Calculations on Mo3AsP2 in #187 with mBEEF yield a formation energy of -0.5 eV/atom.
Calculations on K2MgCdAs2 in #115 with MS2 yield a calculated band gap of 0.9 eV.
With GGA-PBEsol, we obtain for RbKTe in #129 an elastic constant C33 of 27.01 GPa, an elastic constant C44 of 6.21 GPa, a Poisson's ratio (Hill average) of 0.289, a longitudinal speed of sound in a polycrystal of 2.600 km/s, a transverse speed of sound in a polycrystal of 1.416 km/s and an elastic Debye temperature of 134.4 K.
Calculations on BAl2P3 in #71 with r²SCAN+rVV10 yield a density of states within about 0.2 eV of the Fermi level of 0.348 states/eV per atom.
With PET-OMat-S (machine-learned potential), we obtain for Ga3Al2BP6 in P3m1 (remark: without LO-TO splitting) a highest zone-center phonon of 711 cm-1.
Calculations on ZrTi2Si6 in #21 with r²SCAN yield an electron-phonon coupling constant λ of 0.396 and an electrons' mean free path at 300 K of 7.793 nm.
With vdW-DF3-opt1, we obtain for cubic TiAl3 a density of states within about 0.2 eV of the Fermi level of 0.587 states/eV per atom and a mean Fermi velocity of 5.194 10⁵ m/s.
Calculations on Hf3SSe5 in P31m with MS1 yield an electron effective mass of 0.49 m_e.
Calculations on TiRu2In in Fm-3m with rev-vdW-DF2 yield a formation energy of -0.3 eV/atom.
With HSE, we obtain for BaPdSnSi2 in #107 a density of states within about 0.2 eV of the Fermi level of 0.309 states/eV per atom, a shear modulus (Hill average) of 40.84 GPa, a Young's modulus (Hill average) of 103.7 GPa, an elastic constant C11 of 126.6 GPa, an elastic constant C12 of 51.31 GPa and an elastic constant C13 of 50.46 GPa.
With HISS, we obtain for delafossite PtCoO2 (remark: without LO-TO splitting) a highest zone-center phonon of 813 cm-1. When it is measured, the highest zone-centre phonon is 728 cm⁻¹ (delafossite, A1g, highest of Raman-active modes only, Raman scattering).
Calculations on Nb2W in #139 with GGA-PBEsol yield a resistivity from phonons at 300 K (in the basal plane) of 8.479 μΩ cm, a resistivity from phonons at 300 K (along c) of 11.14 μΩ cm, an electron-phonon coupling constant λ of 0.631 and an electrons' mean free path at 300 K of 7.284 nm.